- ZrMoWO8 in Cm, -0.75% uniaxial strain along [010]: SevenNet-0 (machine-learned potential) energy relative to the unstrained cell 0.213 meV/atom, uniaxial stress, positive in tension -0.489 GPa
- Au3TaTe4 in P-42m, -1% (001) biaxial strain: MACE-MPA-0 (machine-learned potential) (remark: doubtful: it relaxed to a cell whose proportions differ from the given one's by over 8%) energy relative to the unstrained cell 0.708 meV/atom, mean in-plane stress, positive in tension -0.364 GPa
- FeAl in Pm-3m, +1.6% biaxial strain in the (111) plane, other dimensions held: SevenNet-l3i5 (machine-learned potential) energy relative to the unstrained cell 8.729 meV/atom, mean in-plane stress, positive in tension 7.095 GPa
- ordered Zr0.5Ti0.5Te2 in P2/m, +2.4% (100) biaxial strain: LDA energy relative to the unstrained cell 7.981 meV/atom, mean in-plane stress, positive in tension 2.232 GPa
- Zr3PdNiCuAl3 in P-6, +1.5% (11-20) biaxial strain: EAM (force field) energy relative to the unstrained cell 1.800 meV/atom, mean in-plane stress, positive in tension 1.107 GPa
- Ni (nickel), +1.5% biaxial strain in (110), no Poisson relaxation: SevenNet-0 (machine-learned potential) energy relative to the unstrained cell 7.516 meV/atom, mean in-plane stress, positive in tension 7.166 GPa
- ordered Mg0.25Hg0.75Se in Pc, uniaxially strained by +2% along [001]: PBEsol energy relative to the unstrained cell 1.374 meV/atom, uniaxial stress, positive in tension 0.821 GPa
- Cu2CrSiSe4 in Pmn21, +3.6% biaxial strain in the (100) plane: PET-OMat-S (machine-learned potential) energy relative to the unstrained cell 14.79 meV/atom, mean in-plane stress, positive in tension 2.962 GPa